First-principles data

We ran r²SCAN on r²SCAN+rVV10 geometries on a surface Al atom (bonded to 8 Al, and to C of the adsorbate; 0.2 Å above the adsorbate-free surface's top heavy atom) beside intact adsorbed HCOOH on clean Al(111) (0.91 nm⁻² coverage) and found that its Bader charge of Al (ground state) is 0.69 e and its Bader charge of Al (with the core hole, counting its charge) is -0.67 e.
We ran r²SCAN on r²SCAN+rVV10 geometries on a surface Al atom (bonded to 3 N; 1.9 Å below the adsorbate-free surface's top heavy atom) beside intact adsorbed ZnEt2 on AlN(0001) with a 3:4 ratio of adsorbed F to top-layer Al (1.00 nm⁻² coverage) (remark: the slab has an unscreened polarization field; at best metastable, as a reacted form is lower; a bond of the surface opens) and found that its Bader charge of Al (ground state) is 2.39 e and its Bader charge of Al (with the core hole, counting its charge) is 2.58 e.